Calculated properties

compound; case; theory; remark; result
the C40 TaSi2(0001) / 6.7 Cl atoms per nm² / C40 TaSi2(0001) junction; listed from the bottom up, close-packed rows parallel; r2SCAN + Landauer transport; "this method missed its lab check on sharp joins of pure metals; an idealized interface"; "specific resistance 10.2 fΩ m²; average probability of electron reflection 77.6 %; G/A (Landauer) 0.07636 ×10¹⁵ S/m²"
heterophase boundary joining fcc Cu(111) to P-3m1-structured Pt2Al3(11-20); sequence from the lowest layer up, 20:3 near-coincidence of surface cells, strains within 1.1%, 14° rotation between one crystal's close-packed rows and the next's; LAK + Landauer transport; "the same calculation in r2SCAN missed its lab check on sharp joins of pure metals; an idealized interface"; "specific resistance 0.769 fΩ m²; mean electron reflectivity seen from the lower Cu 59.7 %; mean electron reflection probability for incidence from the upper Pt2Al3 9.32 %; G/A (Landauer) 0.4482 ×10¹⁵ S/m²"
the asymmetric 73° grain boundary (4 -1 -3)/(-2 1 15) in D023 Al3Zr; -; PBEsol + Landauer transport; the same calculation in r2SCAN missed its lab check on pure metals' clean boundaries; "specific resistance 2.87 fΩ m²; R̄ (incident from (4 -1 -3) grain) 58.2 %; R̄ (incident from (-2 1 15) grain) 46.5 %; G/A (Landauer) 0.1824 ×10¹⁵ S/m²"
the Σ3 (22-1)/(001)[1-10] asymmetric tilt grain boundary in CsCl-type IrAl; -; PBEsol + spin-orbit coupling + Landauer transport; "the same calculation in r2SCAN missed its lab check on pure metals' clean boundaries; may not be converged"; "specific resistance 9.40 fΩ m²; R̄ (incident from (22-1) grain) 74.1 %; R̄ (incident from (001) grain) 75.3 %; G/A (Landauer) 0.07946 ×10¹⁵ S/m²"